According to HSE, a neutral Al vacancy (site 2 of 2) in Al4TiGeO10 in Amm2 (48-atom cell) has an average outward displacement of the defect's nearest neighbors of 0.130 Å and a largest displacement magnitude among host-lattice atoms of 0.282 Å.
According to r²SCAN, neutral lanthanum on the indium site (site 1 of 2) in CaLaNi4In2 in Pmm2 (32-atom simulation cell) has an average outward displacement of the defect's nearest neighbors of 0.125 Å and a largest displacement magnitude among host-lattice atoms of 0.213 Å.
At the r²SCAN level, neutral lithium on the lanthanum site in LiLa2RuO6 in P2_1/c (40-atom simulation cell) (remark: not the ground state) shows an average outward displacement of the defect's nearest neighbors of 0.051 Å and a largest displacement magnitude among host-lattice atoms of 0.211 Å.
According to r²SCAN, a neutral silicon vacancy (next to 1 Mo, 3 Si and 8 Ti) in Ti4MoSi3 in Cmmm (32-atom simulation cell) has an average outward displacement of the defect's nearest neighbors of -0.019 Å and a largest displacement magnitude among host-lattice atoms of 0.098 Å.